Calculated properties

| Crystal | System | Functional | Remark | Result |
|---|---|---|---|---|
| NH2/NH-terminated amorphous Si3N4 (4.3 NH2/nm², 4.3 NH/nm²) | reaction N-H* + SiH2(NEt2)2 → N-SiH(NEt2)2* + H2 (SiH2(NEt2)2 = bis(diethylamino)silane), 2.33 nm² slab cell, gas phase at 10 Pa | transition-state theory on r2SCAN+rVV10 | this method missed its lab check on sticking probabilities; its edge-sharing tetrahedra may be unusually reactive; one patch of a glass that a learned potential made; the slab has a lower form; with estimated vibrations | log10 of the prefactor of the reaction from the adsorbed state in s⁻¹ at 250 °C 12.1; log k (base 10, k in s⁻¹) for the surface reaction from the adsorbed state at 250 °C -1.1 |
| a-SiO2 (4.1 OH/nm²) | reaction O-H* + RuO4 → O-RuO3(OH)* at a full inhibitor layer of butyl(dimethylamino)dimethylsilane (bound by SiMe2(nBu)(NMe2) + H* → SiC6H15* + C2H7N; 2.1 per nm²), 1.45 nm² slab cell, gas phase at 10 Pa | transition-state theory on r2SCAN+rVV10 | not checked against measurements; one patch of a glass that a learned potential made; the slab has a lower form; with estimated vibrations | log10 of the prefactor of the reaction from the adsorbed state in s⁻¹ at 250 °C 11.2; log k (base 10, k in s⁻¹) for the surface reaction from the adsorbed state at 250 °C -2.7 |
| clean Ru(0001) | reaction tBuCOOH → C5H9O2* + H* (by C-H scission; tBuCOOH = pivalic acid), 1.01 nm² slab cell, gas phase at 10 Pa | transition-state theory on r2SCAN+rVV10 | this method missed its lab check on sticking probabilities; with estimated vibrations | log10 of the prefactor of the reaction from the adsorbed state in s⁻¹ at 250 °C 12.9; log k (base 10, k in s⁻¹) for the surface reaction from the adsorbed state at 250 °C 6.0 |
| bare W(110) | reaction MoOCl4 → MoOCl3* + Cl* at a full inhibitor layer of ethanol (bound by EtOH → C2H5O* + ½ H2; 6.7 per nm²), 1.48 nm² cell, gas at 10 Pa | transition-state theory on r2SCAN+rVV10 | not checked against measurements; each molecule is taken to wait as the bound ion; from a constrained structure, not a true saddle; the adsorbed precursor is ionized, so this holds only at about one per cell; the top may be a constrained point on the way into the layer; with estimated vibrations | log10 of the prefactor of the reaction from the adsorbed state in s⁻¹ at 400 °C 12.2; log k (base 10, k in s⁻¹) for the surface reaction from the adsorbed state at 400 °C -1.0 |
| bare Mo(110) | reaction SiH3(NiPr2) → SiH3* + NiPr2* (SiH3(NiPr2) = (diisopropylamino)silane) at a full inhibitor layer of aniline (bound by aniline → C6H6N* + ½ H2; 2.6 per nm²), 1.54 nm² cell, gas at 10 Pa | transition-state theory on r2SCAN+rVV10 | not checked against measurements; from a constrained structure, not a true saddle; the inhibitors move aside, over an unknown barrier; with estimated vibrations | log10 of the prefactor of the reaction from the adsorbed state in s⁻¹ at 250 °C 12.0; log k (base 10, k in s⁻¹) for the surface reaction from the adsorbed state at 250 °C -32.5 |